OH-terminated α-cristobalite SiO2(101) with 4.9 single Si-OH groups per nm², band of the bend of CH bonded to two C and Hf (mixed with the rock of CH3 bonded to N; the 2nd highest in wavenumber of 5 such; 2 modes per cell) at the reacting site before the step O-Hf(C5H5)(NMe2)2* → O-HfH(C5H5)(NMe2)* + MeN=CH2 (earlier: HfCp(NMe2)3 binds at O-H and loses NMe2 as HNMe2), 1.6 nm² cell by PBEsol (remark: not checked against measurements; rough, from few k-points) → infrared intensity (per cell, summed over both in-plane directions) 11 km/mol
GaN, V(Ga)-Al(Ga), charge -2, spin 1/2, about C1 symmetry, nucleus: Ga with 4 N at 1.92 to 1.95 Å, 1.93 Å from the atom with the most spin by r2SCAN on HSE06 geometries → quadrupole coupling eQVzz/h of ⁶⁹Ga -13.9 MHz, net spin on the atom (in its Voronoi cell) -0.004 electrons